Simulation summary

* MnIr₃ [P4/mmm], +2.25% (110) biaxial strain: PBEsol+SOC (remark: not the ground state) net moment 0.00 μB per atom
* LiFeCl₄ [I4̄]: DFT-r2SCAN net moment 0.83 μB per atom